First-principles data

PBEsol predicts that In impurity at the Σ9 (221)[11̄0] symmetric tilt grain boundary in body-centered cubic Mo (one segregated atom for every 0.89 nm² of boundary) (remark: the same calculation in r2SCAN missed its lab check) has a segregation energy at the most stable site, relative to a substitutional site in bulk Mo (negative = favorable segregation) of -1.21 eV.